Simulation summary

PBEsol gives Pd3Te2 in Cmcm a DOS within ~0.2 eV of EF of 0.558 states/eV per atom. HSE06 gives Rh4NiCu5 in P3m1 a DOS within ~0.2 eV of EF of 0.418 states/eV per atom, a spin polarization near the Fermi level of -10.09 % and a largest atomic spin magnetic moment of 1.197 Bohr magnetons. HISS gives Fe4Pt3Ni in C2/m a DOS within ~0.2 eV of EF of 0.354 states/eV per atom, a spin polarization near the Fermi level of -54.61 % and a largest atomic spin magnetic moment of 3.422 Bohr magnetons. vdW-DF2 gives CSe2 in P63/mmc a DOS within ~0.2 eV of EF of 0.821 states/eV per atom and a ΔE (vs. R-3c phase) of 1121 meV/atom. PBEsol predicts that Be2SnGeBi4 in I-4 has a DOS within ~0.2 eV of EF of 0.082 states/eV per atom. vdW-DF predicts that C3Ge3Si2 in R3m has a DOS within ~0.2 eV of EF of 0.177 states/eV per atom. r2SCAN gives Pd6CdSb in P4/mmm a DOS within ~0.2 eV of EF of 0.627 states/eV per atom. PBEsol gives TiW2Al6 in C222 (at 6 GPa) a DOS within ~0.2 eV of EF of 0.778 states/eV per atom.